Computed values

Q: What does rev-vdW-DF2 give for the band of the C-H stretch of CH3 bonded to N (one mode per cell) at the reacting site after the step Hf-O-H* + SiH(NMe2)3 → Hf-O-SiH(NMe2)2* + HNMe2 (earlier: HfCl4 binds at O-H and loses Cl as HCl, then H2O replaces the grafted group's Cl with OH, releasing HCl (three times)) on OH-terminated α-cristobalite SiO2(101) with 4.9 single Si-OH groups per nm² (1.6 nm² supercell) (remark: the product may have lower forms)?
A: The bond length averaged over the stretching bonds is 1.105 Å.